Simulation summary

Crystal  Space group  System  Theory  Remark  Summed spin population Σρ(Al) [electrons]  Summed spin population Σρ(Be) [electrons]  Summed spin population Σρ(Ge) [electrons]  Summed spin population Σρ(N) [electrons]
wurtzite AlN  P63mc  Be_{Al}–Ge_{Al} pair, charge state -1, total spin 1/2, point group approx. Cs  DD-PBE0 on HSE06 geometries  this charge is never the stable one  0.18  0.01  0.27  0.54